CdSn2GeO4 (Cm), at p = 3 GPa; HSE06@PBE; computed lowest direct band-gap energy E_dir: 1.400 eV